| Crystal | Symmetry | Theory | Remark | Enthalpy of formation [eV/atom] |
|---|---|---|---|---|
| tetragonal HgSnBi2 | I-42d, No. 122 | rSCAN | doubtful: it includes the strain energy of another functional's geometry | 0.11 |
| tetragonal Y2TiRh3 | P4/mmm, No. 123 | r2SCAN+SOC | - | -0.81 |
| rhombohedral ZnAlPSe | R3m, No. 160 | DFT (PBEsol) | - | -0.61 |
| Sn4PbSeTe4 | Cm | r2SCAN meta-GGA | - | -0.34 |
| cubic PtLiAgSb | F-43m, No. 216 | r2SCAN meta-GGA | - | -0.37 |
| cubic Cs2AgIrCl6 | Fm-3m, No. 225 | HSE06 hybrid DFT | - | -1.26 |
| rhombohedral GaAl6As5Sb2 | R3m, No. 160 | DFT-LDA | doubtful: it includes the strain energy of another functional's geometry | -0.35 |
| rhombohedral HgGa4As4Se | R3m, No. 160 | PET-MAD-S 1.6 (machine-learned potential) | - | -0.41 |